DFT results

According to MACE-MPA-0 (machine-learned potential), Ti₃PdPt₂In₃ (space group P6̄, hexagonal) (remark: doubtful: the cell and its end members may not have kept one structure) has a formation energy referenced to the P6̄2m phases of TiPdIn and TiPtIn of 15.01 meV per atom. According to WC, Ti₃Pd₂PtIn₃ (space group P6̄2m, hexagonal) (remark: doubtful: it includes the strain energy of another functional's geometry) has a formation energy referenced to the P6̄2m phases of TiPdIn and TiPtIn of 29.60 meV per atom.